Q: What does HISS give for Ti4Cu3Ag3 (Amm2) (remark: not the ground state; doubtful: the cell and its end members may not have kept one structure)?
A: The ΔH_mix relative to Ti2Cu3 (I4/mmm) and Ti2Ag3 (I4/mmm) is 43.91 meV atom⁻¹.